Simulation summary

Task: estimate the r²SCAN result for hexagonal BaRh$_{3}$Cu$_{2}$ [P6/mmm].
Answer: magnetic moment 0.00 μB per atom

Q: What does r²SCAN give for La8RhAg2 [C2/m]?
A: The NN La–Rh separation is 2.73 Å, the NN La–Ag separation is 3.12 Å and the minimum La–La interatomic distance is 3.41 Å.

Task: estimate the r²SCAN result for tetragonal Y$_{2}$CoZnC [P4/mmm].
Answer: NN Co–C separation 1.82 Å, NN Y–C separation 2.49 Å and NN Y–Zn separation 3.08 Å

Task: estimate the r²SCAN result for monoclinic Sr$_{2}$InRhO$_{6}$ [P2$_{1}$/c].
Answer: C$_{11}$ 222 GPa, C$_{12}$ 121 GPa, C$_{13}$ 122 GPa, C$_{22}$ 219 GPa, C$_{23}$ 99.9 GPa and C$_{33}$ 248 GPa